DFT results

Q: What does rSCAN give for a nanosheet of Mg2BrCl3?
A: The energy of mixing from MgCl2 and MgBr2 as such sheets is 10.93 meV/atom.